crystal; symmetry; functional; enthalpy of formation [eV/atom]
Sn3Si3GeC3; Cm, monoclinic; MACE-MPA-0 (machine-learned potential); 0.37